Tm3Au3Sb4 [I-43d] by DFT (r2SCAN) (remark: 4f moments left out) → net moment 0.00 μB/atom
GeIrSe [P21/c], elements: metals by r²SCAN+rVV10 → energy of the cheapest swap of two unlike atoms 4.45 eV
La7Ta3W4O30 [R3] by r²SCAN+rVV10 → volume 13.1 Å³/atom
Mg2GaPN4 [Pc] by DFT (r2SCAN) → bulk modulus 172 GPa
Ba8La15CrO32 [R-3m] by hybrid DFT (HSE06) (remark: the magnetic order is undecided) → largest atomic moment 2.59 μB, magnetisation 0.03 T
NiRu5Al6 [Immm], (101) face, NM calculation by DFT (r2SCAN) → work function 4.35 eV
Ba16FeGe15Si16 [R3] by DFT (r2SCAN) → density 4.93 g/cm³, energy above competing phases 74 meV/atom, cohesive energy 4.02 eV/atom
FeNiAs4 [P2/m], (110) face by DFT (r2SCAN) → work function 4.92 eV
L21 Ni2HfGa, (110) face by RPBE (remark: on (110), N next to Hf, H to Hf and Ni) → barrier to splitting adsorbed NH3 in RPBE 0.81 eV, transition-state energy for splitting NH3 in RPBE -0.171 eV
Ca7NiSc16Se32 [C2/m] by HSEsol → energy of formation -1.97 eV/atom
TaW7 [P4/mmm], interstitial N by BEEF-vdW → binding energy of one added N atom -0.45 eV, volume that one added N atom takes up 6.5 Å³, change of the cell's net moment with one N atom added 0.00 μB
CdBeSe2 [I-42d], (110) surface by DFT (r2SCAN) → surface energy 0.43 J/m2
Zr7In3N2 [Cmmm], dilute Mo solute by DFT (r2SCAN) → heat of solution of Mo 0.09 eV, heat of solution of Mo at saturation 0.18 eV, change of volume by one atom of Mo -1.8 Å³
InZr3N2 [P63/mmc], neutral point defect Vac_N, under nitrogen-rich conditions by DFT (r2SCAN) → defect formation energy 3.73 eV
W2O5 [Cmmm] by DFT (r2SCAN) → volume 13.2 Å³/atom
Ac4InTe3 [Cmmm] by DFT (r2SCAN) → net moment 0.00 μB/atom
Hf3Zr2N4 [C2/m], isolated Nb impurity by DFT (r2SCAN) → heat of solution of Nb 0.67 eV, heat of solution of Nb at saturation 0.67 eV, change of volume by one atom of Nb -2.8 Å³
Cd5OS4 [Cmc21], (110) face by HSE06, as a correction to r²SCAN+rVV10 (remark: about 0.4 eV more on a face of like energy) → ionisation energy by HSE06 at the most stable face 6.49 eV, electron affinity by HSE06 4.94 eV
Sc2TiPt3 [P4/mmm], (103) face by DFT (PBEsol) → surface energy 1.42 J/m2
YTa3N6 [P21/m], interstitial C by r²SCAN, against HSE06's band edges → defect's deepest level, from the nearer band edge 0.33 eV
Tb2NiRh2 [Cmce], (131) face, NM calculation by DFT (r2SCAN) → work function 3.45 eV
GeO [P212121], interstitial F by the study of a defect (r²SCAN, against HSE06's band edges) → defect's formation energy in mid-gap, under the growth that favours it 0.93 eV, interstitial's formation energy in mid-gap, from its element -2.35 eV
TaMo4Si3 [I4/mcm], (111) surface by DFT (r2SCAN) → surface energy 2.43 J/m2
Zn7BeTe8O32 [C2], (10-1) surface by DFT (r2SCAN) → surface energy 1.33 J/m2
Zr2TiN3 [Immm], (010) surface by DFT (r2SCAN) → surface energy 1.50 J/m2
NiIn8As7S32 [C2] by r²SCAN+rVV10 (remark: the magnetic order is undecided) → largest atomic moment 0.46 μB, magnetisation 0.01 T, lead of parallel spins over the best other order -1 meV per magnetic atom
ordered Ga1.5Al0.5O3 [R-3] by r²SCAN+rVV10 → density 5.93 g/cm³, energy above competing phases 12 meV/atom, cohesive energy 5.43 eV/atom
Zr2Mn3Ni4 [C2/m] by DFT (r2SCAN) (remark: the magnetic order is undecided) → net moment 0.00 μB/atom
Dy6Ni2Sn [Immm] by r²SCAN+rVV10 → density 9.03 g/cm³, energy above competing phases 37 meV/atom, states at Fermi level 0.81 per eV per atom
V64Si31C32Sb [P-6m2] by DFT (PBEsol) → net moment 0.00 μB/atom
YMg4Pd [Pmma] by r²SCAN+rVV10 → density 3.64 g/cm³, energy above competing phases 21 meV/atom, cohesive energy 3.00 eV/atom, states at Fermi level 0.51 per eV per atom
ZrAu3 [Pmmn], (100) face, slab: large by DFT (r2SCAN) → adsorption energy of Cl by r2SCAN -1.94 eV